First-principles data

r2SCAN gives hexagonal Sc2AsTe (P6_3/mmc) a formation energy of -1.6 eV/atom.

WC gives orthorhombic Mn5Ru (Amm2) (remark: doubtful: it includes the strain energy of another functional's geometry) a formation energy of 0.0 eV/atom.

LDA predicts that orthorhombic tantalum monoarsenide (Cmcm) (remark: doubtful: it includes the strain energy of another functional's geometry) has a formation energy of -0.5 eV/atom.

r2SCAN gives MgCu2O3 (Cmmm) (remark: doubtful: it includes the strain energy of another functional's geometry) a formation energy of -1.3 eV/atom.

LDA predicts that tetragonal Sc5Co4Pb (P4/mmm) has a formation energy of -0.4 eV/atom.

PBEsol gives cubic Hf3Sn (Pm-3n) a formation energy of -0.3 eV/atom.

PET-OMat-S+D3(BJ) (machine-learned potential) gives trigonal In6TeSe2S3 (P3m1) a formation energy of -0.5 eV/atom.

r2SCAN predicts that TiWGe (P4/nmm) has a formation energy of -0.3 eV/atom.